RPBE + harmonic transition-state theory on rescaled rev-vdW-DF2 geometries and vibrations gives inward diffusion of P at the stepped Rh(211) surface (1.4 P atoms/nm², from its most stable site on the surface to that 2.15 to 4.3 Å deep) (remark: not checked against measurements; a lower route may have been missed) a log10 of the rate constant in s⁻¹ (200 °C) of -26.0, a log10 of the rate constant in s⁻¹ (300 °C) of -19.3 and a log10 of the rate constant in s⁻¹ (400 °C) of -14.6.